Calculated properties

When N₅ReTi₄ [I4/m] is calculated with r2SCAN meta-GGA, the bulk modulus is 309 GPa. We ran r2SCAN+U on andradite (Ca₃Fe₂O₁₂Si₃) and found that its magnetic moment per atom is 0.00 μ_B/atom. When calcite-type iron borate (element: Li) is calculated with the filling of voids (a learned potential's choice of filling), the inserted Li per f.u. is 1. When Co₃GaLu₂ [R3̄m] is calculated with r2SCAN meta-GGA (remark: the magnetic order is undecided), the maximum local moment m_max is 1.64 μB, the Js is 0.48 T, the absolute value of the spin polarization at EF is 30 % and the magnetic energy difference ΔE = E_other − EFM (lowest-energy other order) is 3.3 meV per magnetic atom. We ran r2SCAN meta-GGA on Ti5Al4Si [P4/m] and found that its mean energy for a set of vacant lattice sites is 1.78 eV. When the (113) surface of Zr2AlSi3 [Amm2] is calculated with r2SCAN meta-GGA, the E_surf is 1.65 J m⁻². We ran RPBE against the same mixture relaxed again on Co₂FeSi₃ [Cmmm] (compare: mixture) and found that its ΔE_RPBE vs. competing-phase mixture is 141 meV per atom. We ran HSE06 hybrid DFT on CdCu₂S₂SiTe₂ [C2] and found that its theoretical minimum vertical gap between the valence and conduction bands is 1.66 eV, its bandgap calculated with spin–orbit coupling (SOC) is 1.58 eV, its density is 5.18 g/cm^3 and its E_hull (compound itself excluded from the hull) is 54 meV per atom.